{"compound": "gaseous W(O)Me2", "system": "name: dimethyloxotungsten", "method": "PBE0-D3(BJ)//ωB97X-D3(BJ)", "remark": "not checked against measurements; a ground state's spin is unsure", "IP_vert [eV]": 8.36, "AIE [eV]": 7.31, "vertical electron affinity [eV]": 0.93, "electron affinity (adiabatic) [eV]": 0.97}
{"compound": "gaseous BiMe2", "system": "name: dimethylbismuth", "method": "CCSD(T)//ωB97X-D3(BJ)", "remark": "not checked against measurements", "IP_vert [eV]": 7.15, "vertical electron affinity [eV]": 0.80, "electron affinity (adiabatic) [eV]": 0.93, "first VDE of the corresponding monoanion [eV]": 0.89}
{"compound": "gaseous H3PO4", "system": "name: phosphoric acid", "method": "B2GP-PLYP-D3(BJ)//ωB97X-D3(BJ)", "IP_vert [eV]": 11.58}
{"compound": "gaseous GeHF2Cl", "system": "name: chlorodifluorogermane", "method": "B2GP-PLYP-D3(BJ)//ωB97X-D3(BJ)", "IP_vert [eV]": 12.67}
{"compound": "gaseous Co(OAc)", "system": "name: (acetato)cobalt", "method": "r²SCAN-D4//ωB97X-D3(BJ)", "remark": "not checked against measurements", "IP_vert [eV]": 7.48, "AIE [eV]": 7.23, "vertical electron affinity [eV]": 1.06, "adiabatic EA (anion rearranges during geometry optimization) [eV]": 1.23, "VDE of the anion after isomerisation [eV]": 1.87}
{"compound": "gaseous Co(NMe2)", "system": "name: (dimethylamido)cobalt", "method": "r²SCAN-D4//ωB97X-D3(BJ)", "remark": "not checked against measurements; a ground state's spin is unsure; not a one-electron transition, so may not be a spectrum's first strong band", "IP_vert [eV]": 6.65}
{"compound": "gaseous RuEt(CO)2", "system": "name: dicarbonyl(ethyl)ruthenium", "method": "r²SCAN-D4//ωB97X-D3(BJ)", "remark": "not checked against measurements", "IP_vert [eV]": 8.54, "AIE [eV]": 7.07, "vertical electron affinity [eV]": 1.53, "electron affinity (adiabatic) [eV]": 1.75, "first VDE of the corresponding monoanion [eV]": 1.84}
{"compound": "gaseous TiCpCl2", "system": "name: dichloro(cyclopentadienyl)titanium", "method": "B2GP-PLYP-D3(BJ)//ωB97X-D3(BJ)", "remark": "not checked against measurements", "IP_vert [eV]": 7.56, "AIE [eV]": 7.49, "vertical electron affinity [eV]": 0.98, "electron affinity (adiabatic) [eV]": 1.33, "first VDE of the corresponding monoanion [eV]": 1.61}